Simulation summary

Crystal  Symmetry  Case  Functional  Mean surface energy [J/m²]  Mean tensile surface stress averaged over directions [N/m]
(101)-oriented Pd2CaAs2 surface  I4/mmm  top layer Pd, then As and, on the other side, top layer Ca, then Pd  r²SCAN  0.83  0.7